Calculated properties

baddeleyite (ZrO2), point defect Co(Zr), net spin 4 μB at charge -1 and 3 μB at charge -2 by r2SCAN (remark: the host also self-traps holes; from an extrapolated curve; such barriers missed their lab check, and real ones can be far lower) → classical hole capture barrier at charge -2 from the configuration coordinate diagram 0.31 eV
beta-Ga2O3 in C2/m, C on O's site, on the O site with 3 Ga neighbours at a mean 1.87 Å, net spin 1 μB at charge +1 and 0 μB at charge 0 by DD-r2SCAN (remark: one charge is never the lowest (negative U); such barriers missed their lab check, and real ones can be far lower) → classical electron capture barrier at charge +1 from the configuration coordinate diagram 0.22 eV, Marcus barrier for conduction-band electron capture by the +1 charge state 0.30 eV
α-GaN, point defect Ru(Ga), net spin 1 μB at charge 0 and 2 μB at charge -1, in a metastable form at charge -1 by r2SCAN (remark: the carrier changes its orbital on the way; one charge would lose its carrier to a band; such barriers missed their lab check, and real ones can be far lower) → classical electron capture barrier at charge 0 from the configuration coordinate diagram 0.28 eV, Marcus barrier for conduction-band electron capture by the 0 charge state 0.27 eV, Marcus barrier for hole capture in charge state -1 1.91 eV
monoclinic HfO2 in P2_1/c, monoclinic, point defect N(O), on the O site with 3 Hf neighbours at a mean 2.08 Å, net spin 0 μB at charge +1 and 1 μB at charge 0 by DD-r2SCAN (remark: one charge is never the lowest (negative U); a lower electronic state was found; one vibration describes it poorly; the carrier changes its orbital on the way; from an extrapolated curve; such barriers missed their lab check, and real ones can be far lower) → classical electron capture barrier at charge +1 from the configuration coordinate diagram 0.00 eV